Calculated properties

Within HSE06, a Ga atom (bonded to 3 O at 1.81 to 1.84 Å and 1 N at 1.91 Å; bonded to the added N; 4.9 Å into the amorphous InGaZn4O7 from the interface) at N on O's site with added H (charge 0; 6.8 Å into the amorphous InGaZn4O7 from the interface) in a stack of a-HfO₂ on a-InGaZn₄O₇ (remark: one small model of the interface) is found to have an intrinsic-atomic-orbital (IAO) charge of Ga (ground state) of 0.92 e.
Within HSE06, a Ga atom (bonded to 3 O at 1.83 to 1.90 Å and 1 N at 1.91 Å; bonded to the added N; 0.4 Å into the amorphous In3GaZn2O8 from the interface) at an O vacancy with added NH (charge 0; 1.1 Å into the amorphous In3GaZn2O8 from the interface) in a stack of a-Al₂O₃ on a-In₃GaZn₂O₈ (remark: one small model of the interface) is found to have an intrinsic-atomic-orbital (IAO) charge of Ga (ground state) of 1.04 e.